Within PET-MAD-S 1.6 (machine-learned potential), HgCu$_2$SiSe$_2$Te$_2$ in Fmm2 is found to have a VRH shear modulus G of 23.05 GPa, a VRH Young's modulus of 60.96 GPa, a ν$_{VRH}$ of 0.322, a polycrystalline longitudinal elastic wave velocity v$_l$ of 3.733 km s⁻¹, a polycrystalline shear wave velocity of 1.912 km s⁻¹ and a Debye temperature from elastic constants of 217.2 K.
Ni$_2$AgRu$_3$ in P3m1 was studied in hybrid DFT (HSE06) (remark: doubtful), where its VRH shear modulus G equals 57.58 GPa, its VRH Young's modulus equals 157.5 GPa, its C$_{11}$ equals 415.9 GPa, its C$_{12}$ equals 140.5 GPa, its C$_{13}$ equals 97.69 GPa and its C$_{33}$ equals 308.4 GPa.